DFT results

We ran RPBE + Boltzmann transport with electron-phonon scattering on Ag2Y (I4/mmm) (remark: the same calculation in r2SCAN missed its lab check) and found that its ρ_a(295 K), phonon-limited is 11.3 μΩ·cm, its ρ_c(295 K), phonon-limited is 11.1 μΩ·cm, its phonon-limited electrical resistivity at 295 K from the direction-averaged conductivity is 11.2 μΩ·cm and its electron mean free path λ at 295 K, from the ρλ product and the phonon-limited resistivity is 14.9 nm.

When In2RuLi (Fm-3m) is calculated with r2SCAN + Boltzmann transport with electron-phonon scattering (remark: this method missed its lab check), the intrinsic (phonon-limited) resistivity ρ at 295 K is 11.3 μΩ·cm and the electron mean free path λ at 295 K, from the ρλ product and the phonon-limited resistivity is 8.79 nm.

We ran r2SCAN + spin-orbit coupling + Boltzmann transport on hexagonal WC (P-6m2) (remark: the same calculation in r2SCAN missed its lab check) and found that its ρ_a(295 K), phonon-limited is 15.7 μΩ·cm, its ρ_c(295 K), phonon-limited is 14.2 μΩ·cm and its orientationally averaged phonon-limited resistivity at 295 K is 15.2 μΩ·cm.

When Ru2B3 (P6_3/mmc) is calculated with RPBE + Boltzmann transport (remark: the same calculation in r2SCAN missed its lab check), the ρ_a(295 K), phonon-limited is 4.60 μΩ·cm, the ρ_c(295 K), phonon-limited is 9.11 μΩ·cm and the orientationally averaged phonon-limited resistivity at 295 K is 5.51 μΩ·cm.

When BeTa2 (I4/mcm) is calculated with PBEsol + Boltzmann transport (remark: the same calculation in r2SCAN missed its lab check; the mean free path is too short for Boltzmann transport to be reliable), the ρ_a(295 K), phonon-limited is 43.0 μΩ·cm, the ρ_c(295 K), phonon-limited is 24.8 μΩ·cm and the orientationally averaged phonon-limited resistivity at 295 K is 34.5 μΩ·cm.

We ran PBEsol + Boltzmann transport with electron-phonon scattering on AlB2-type HfB2 (P6/mmm) (remark: the same calculation in r2SCAN missed its lab check) and found that its ρ_a(295 K), phonon-limited is 4.28 μΩ·cm, its ρ_c(295 K), phonon-limited is 5.35 μΩ·cm, its phonon-limited electrical resistivity at 295 K from the direction-averaged conductivity is 4.58 μΩ·cm and its electron mean free path λ at 295 K, from the ρλ product and the phonon-limited resistivity is 47.8 nm.

When GaLa3 (Pm-3m) is calculated with PBEsol + Boltzmann transport with electron-phonon scattering (remark: the same calculation in r2SCAN missed its lab check; the lattice has imaginary phonons at 295 K in one or more functionals; the mean free path is too short for Boltzmann transport to be reliable; the phonons aren't converged), the intrinsic (phonon-limited) resistivity ρ at 295 K is 118 μΩ·cm and the electron mean free path λ at 295 K, from the ρλ product and the phonon-limited resistivity is 0.894 nm.

When Cu3Au-type Cu3Pt is calculated with r2SCAN + spin-orbit coupling + Boltzmann transport (remark: the same calculation in r2SCAN missed its lab check), the intrinsic (phonon-limited) resistivity ρ at 295 K is 4.05 μΩ·cm, the intrinsic (phonon-limited) resistivity ρ at 373 K is 5.08 μΩ·cm and the intrinsic (phonon-limited) resistivity ρ at 673 K is 8.82 μΩ·cm.

We ran RPBE + Boltzmann transport with electron-phonon scattering on alpha-Ti (P6_3/mmc) (remark: the lattice has imaginary phonons at 295 K in one or more functionals) and found that its ρ_a(295 K), phonon-limited is 45.1 μΩ·cm, its ρ_c(295 K), phonon-limited is 45.5 μΩ·cm, its phonon-limited electrical resistivity at 295 K from the direction-averaged conductivity is 45.2 μΩ·cm and its electron mean free path λ at 295 K, from the ρλ product and the phonon-limited resistivity is 2.65 nm.

When Hf2Si (I4/mcm) is calculated with RPBE + Boltzmann transport (remark: the same calculation in r2SCAN missed its lab check), the ρ_a(295 K), phonon-limited is 38.8 μΩ·cm, the ρ_c(295 K), phonon-limited is 14.7 μΩ·cm and the orientationally averaged phonon-limited resistivity at 295 K is 25.1 μΩ·cm.

When hexagonal Ti5Si3 is calculated with RPBE + Boltzmann transport (remark: the same calculation in r2SCAN missed its lab check), the ρ_a(295 K), phonon-limited is 65.2 μΩ·cm, the ρ_c(295 K), phonon-limited is 33.2 μΩ·cm and the orientationally averaged phonon-limited resistivity at 295 K is 49.3 μΩ·cm.

When fcc Ca (Fm-3m) is calculated with RPBE + Boltzmann transport, the intrinsic (phonon-limited) resistivity ρ at 295 K is 6.57 μΩ·cm, the intrinsic (phonon-limited) resistivity ρ at 373 K is 8.37 μΩ·cm and the intrinsic (phonon-limited) resistivity ρ at 673 K is 14.8 μΩ·cm.

When Al5Ni2Zr (I4/mmm) is calculated with PBEsol + Boltzmann transport (remark: the same calculation in r2SCAN missed its lab check), the ρ_a(295 K), phonon-limited is 11.1 μΩ·cm, the ρ_c(295 K), phonon-limited is 25.2 μΩ·cm and the orientationally averaged phonon-limited resistivity at 295 K is 13.6 μΩ·cm.

We ran r2SCAN + Boltzmann transport with electron-phonon scattering on YCoC2 (Amm2) (axes a < b < c) (remark: this method missed its lab check) and found that its ρ_a(295 K), phonon-limited is 47.5 μΩ·cm, its ρ_b(295 K), phonon-limited is 73.7 μΩ·cm, its ρ_c(295 K), phonon-limited is 56.9 μΩ·cm, its phonon-limited electrical resistivity at 295 K from the direction-averaged conductivity is 57.5 μΩ·cm and its electron mean free path λ at 295 K, from the ρλ product and the phonon-limited resistivity is 4.92 nm.

We ran PBEsol + Boltzmann transport on Pt7Li (Fm-3m) (remark: the same calculation in r2SCAN missed its lab check) and found that its intrinsic (phonon-limited) resistivity ρ at 295 K is 9.21 μΩ·cm, its intrinsic (phonon-limited) resistivity ρ at 373 K is 11.7 μΩ·cm and its intrinsic (phonon-limited) resistivity ρ at 673 K is 20.4 μΩ·cm.

When NiAs-type SnIr is calculated with r2SCAN + Boltzmann transport with electron-phonon scattering (remark: this method missed its lab check), the ρ_a(295 K), phonon-limited is 7.84 μΩ·cm, the ρ_c(295 K), phonon-limited is 17.2 μΩ·cm, the phonon-limited electrical resistivity at 295 K from the direction-averaged conductivity is 9.58 μΩ·cm and the electron mean free path λ at 295 K, from the ρλ product and the phonon-limited resistivity is 11.3 nm.

When hexagonal TaB2 is calculated with PBEsol + Boltzmann transport with electron-phonon scattering (remark: the same calculation in r2SCAN missed its lab check), the ρ_a(295 K), phonon-limited is 9.35 μΩ·cm, the ρ_c(295 K), phonon-limited is 9.10 μΩ·cm, the phonon-limited electrical resistivity at 295 K from the direction-averaged conductivity is 9.26 μΩ·cm and the electron mean free path λ at 295 K, from the ρλ product and the phonon-limited resistivity is 6.20 nm.

When face-centered cubic Ir is calculated with PBEsol + Boltzmann transport, the intrinsic (phonon-limited) resistivity ρ at 295 K is 4.25 μΩ·cm, the intrinsic (phonon-limited) resistivity ρ at 373 K is 5.48 μΩ·cm and the intrinsic (phonon-limited) resistivity ρ at 673 K is 10.1 μΩ·cm.

When B19 CdAu is calculated with PBEsol + Boltzmann transport (remark: the same calculation in r2SCAN missed its lab check), the ρ_a(295 K), phonon-limited is 5.25 μΩ·cm, the ρ_b(295 K), phonon-limited is 6.44 μΩ·cm, the ρ_c(295 K), phonon-limited is 6.40 μΩ·cm and the orientationally averaged phonon-limited resistivity at 295 K is 5.98 μΩ·cm.

When orthorhombic RuScSi is calculated with r2SCAN + spin-orbit coupling + Boltzmann transport (remark: the same calculation in r2SCAN missed its lab check; the mean free path is too short for Boltzmann transport to be reliable), the ρ_a(295 K), phonon-limited is 140 μΩ·cm, the ρ_b(295 K), phonon-limited is 46.5 μΩ·cm, the ρ_c(295 K), phonon-limited is 74.3 μΩ·cm and the orientationally averaged phonon-limited resistivity at 295 K is 71.3 μΩ·cm.

When Al6Re (Cmcm) is calculated with PBEsol + Boltzmann transport (remark: the same calculation in r2SCAN missed its lab check), the ρ_a(295 K), phonon-limited is 79.8 μΩ·cm, the ρ_b(295 K), phonon-limited is 37.4 μΩ·cm, the ρ_c(295 K), phonon-limited is 39.7 μΩ·cm and the orientationally averaged phonon-limited resistivity at 295 K is 46.6 μΩ·cm.

We ran r2SCAN + Boltzmann transport with electron-phonon scattering on AlB2 (P6/mmm) (remark: this method missed its lab check) and found that its ρ_a(295 K), phonon-limited is 4.08 μΩ·cm, its ρ_c(295 K), phonon-limited is 3.44 μΩ·cm, its phonon-limited electrical resistivity at 295 K from the direction-averaged conductivity is 3.84 μΩ·cm and its electron mean free path λ at 295 K, from the ρλ product and the phonon-limited resistivity is 24.7 nm.

We ran r2SCAN + Boltzmann transport with electron-phonon scattering on PbAuY (F-43m) (remark: this method missed its lab check; it has a gap, or nearly one, in some functional, so may be no metal; may not be converged) and found that its intrinsic (phonon-limited) resistivity ρ at 295 K is 169 μΩ·cm and its electron mean free path λ at 295 K, from the ρλ product and the phonon-limited resistivity is 71.0 nm.

When HgY (Pm-3m) is calculated with PBEsol + Boltzmann transport with electron-phonon scattering (remark: the same calculation in r2SCAN missed its lab check), the intrinsic (phonon-limited) resistivity ρ at 295 K is 43.4 μΩ·cm and the electron mean free path λ at 295 K, from the ρλ product and the phonon-limited resistivity is 2.71 nm.

When Zr2Si (I4/mcm) is calculated with RPBE + Boltzmann transport (remark: the same calculation in r2SCAN missed its lab check), the ρ_a(295 K), phonon-limited is 33.5 μΩ·cm, the ρ_c(295 K), phonon-limited is 12.4 μΩ·cm and the orientationally averaged phonon-limited resistivity at 295 K is 21.4 μΩ·cm.

When B2 MgLu (Pm-3m) is calculated with PBEsol + Boltzmann transport with electron-phonon scattering (remark: the same calculation in r2SCAN missed its lab check), the intrinsic (phonon-limited) resistivity ρ at 295 K is 25.4 μΩ·cm and the electron mean free path λ at 295 K, from the ρλ product and the phonon-limited resistivity is 4.06 nm.

We ran PBEsol + Boltzmann transport with electron-phonon scattering on body-centered cubic Ba (remark: the structure isn't fully relaxed) and found that its intrinsic (phonon-limited) resistivity ρ at 295 K is 30.0 μΩ·cm and its electron mean free path λ at 295 K, from the ρλ product and the phonon-limited resistivity is 7.53 nm.

We ran r2SCAN + Boltzmann transport with electron-phonon scattering on V2GeC MAX phase (remark: this method missed its lab check) and found that its ρ_a(295 K), phonon-limited is 28.2 μΩ·cm, its ρ_c(295 K), phonon-limited is 30.7 μΩ·cm, its phonon-limited electrical resistivity at 295 K from the direction-averaged conductivity is 29.0 μΩ·cm and its electron mean free path λ at 295 K, from the ρλ product and the phonon-limited resistivity is 3.94 nm.

When InMgLi2 (Fm-3m) is calculated with r2SCAN + Boltzmann transport with electron-phonon scattering (remark: this method missed its lab check), the intrinsic (phonon-limited) resistivity ρ at 295 K is 8.77 μΩ·cm and the electron mean free path λ at 295 K, from the ρλ product and the phonon-limited resistivity is 13.3 nm.

We ran r2SCAN + Boltzmann transport on Nb3Be2 (P4/mbm) (remark: this method missed its lab check; the mean free path is too short for Boltzmann transport to be reliable) and found that its ρ_a(295 K), phonon-limited is 48.1 μΩ·cm, its ρ_c(295 K), phonon-limited is 29.1 μΩ·cm and its orientationally averaged phonon-limited resistivity at 295 K is 39.5 μΩ·cm.

When full-Heusler SnHfNi2 (Fm-3m) is calculated with r2SCAN + Boltzmann transport with electron-phonon scattering (remark: this method missed its lab check), the intrinsic (phonon-limited) resistivity ρ at 295 K is 37.4 μΩ·cm and the electron mean free path λ at 295 K, from the ρλ product and the phonon-limited resistivity is 3.64 nm.

When AgO (P42/mmc) is calculated with r2SCAN + Boltzmann transport with electron-phonon scattering (remark: this method missed its lab check), the ρ_a(295 K), phonon-limited is 135 μΩ·cm, the ρ_c(295 K), phonon-limited is 74.4 μΩ·cm, the phonon-limited electrical resistivity at 295 K from the direction-averaged conductivity is 106 μΩ·cm and the electron mean free path λ at 295 K, from the ρλ product and the phonon-limited resistivity is 1.65 nm.